DFT results

At the r2SCAN+rVV10 level, a Cl atom (bonded to Si, and to Zn of the surface) of intact adsorbed SiMe3Cl on wurtzite ZnO(10-10) fluorinated to 11.9 F/nm² (coverage 0.75 per nm²) (remark: the surface is metastable, as it has a lower form; at best metastable, as a reacted form is lower; a bond of the surface opens) shows a Cl–Si bond length of 2.17 Å, an interatomic distance of the Cl-Zn bond (adsorbate to substrate) of 2.38 Å and a height along the surface normal, measured from the adsorbate-free slab's topmost heavy atom of 2.1 Å.